{"compound": "triclinic O2S2Sb2Sr", "space_group": "P-1", "method": "r²SCAN+rVV10", "total magnetic moment per atom [Bohr magnetons per atom]": 0.00}
{"compound": "rhombohedral ordered K0.5Na0.5Br", "space_group": "R-3m", "method": "r²SCAN+rVV10", "total magnetic moment per atom [Bohr magnetons per atom]": 0.00}
{"compound": "trigonal H2NY2", "space_group": "P-3m1", "method": "optB86b-vdW", "total magnetic moment per atom [Bohr magnetons per atom]": 0.00}
{"compound": "rhombohedral CuH2Li", "space_group": "R-3m", "method": "r2SCAN", "total magnetic moment per atom [Bohr magnetons per atom]": 0.00}